{"compound": "Cs9GdTe8", "space_group": "I-4", "method": "DFT (PBE)", "maximum magnetic moment on an individual atom [μ_B]": 6.96, "saturation magnetisation μ_0M_s [T]": 0.08, "energetic preference for ferromagnetism over the lowest-lying alternative ordering [meV per magnetic atom]": 0.0}
{"compound": "RbPbO(BO3)", "space_group": "Pnma", "method": "DFT (r2SCAN)", "volume per atom [Å³/atom]": 15}
{"compound": "K2PtH2", "space_group": "I4/mmm", "method": "DFT (r2SCAN)", "density [g cm⁻³]": 4.48, "E_hull (compound itself excluded from the hull) [meV per atom]": 11, "E_coh [eV per atom]": 2.80}
{"compound": "Pd5Be2Tl", "space_group": "P4/mmm", "method": "DFT (r2SCAN)", "bulk modulus [GPa]": 158}
{"compound": "SnBiAsTe", "space_group": "R3m", "method": "rev-vdW-DF2", "magnetization M [μ_B/atom]": 0.0}
{"compound": "NiTi2Te4", "space_group": "C2/m", "method": "DFT (PBE)", "computed electronic band gap [eV]": 0.0}
{"compound": "ZnMn4S5", "space_group": "I-4", "method": "r²SCAN+rVV10", "density [g cm⁻³]": 3.57, "E_hull (compound itself excluded from the hull) [meV per atom]": 10, "E_coh [eV per atom]": 4.16}
{"compound": "LaVF7", "space_group": "Pmmn", "method": "hybrid DFT (HSE06)", "computed Eg (direct) [eV]": 3.44}
{"compound": "TiW4C5", "space_group": "R3m", "method": "DFT (r2SCAN)", "G-modulus [GPa]": 253, "tensile modulus [GPa]": 620}
{"compound": "Cs3CuI2F3", "space_group": "P-1", "method": "DFT (r2SCAN)", "remark": "the magnetic order is undecided", "magnetization M [μ_B/atom]": 0.1}
{"compound": "Na2MnI4", "space_group": "I-42m", "method": "DFT (r2SCAN)", "maximum magnetic moment on an individual atom [μ_B]": 4.45, "saturation magnetisation μ_0M_s [T]": 0.18, "energetic preference for ferromagnetism over the lowest-lying alternative ordering [meV per magnetic atom]": 0.0}
{"compound": "NaMnF5", "space_group": "Immm", "method": "hybrid DFT (HSE06)", "computed Eg (direct) [eV]": 3.97, "density [g cm⁻³]": 2.93}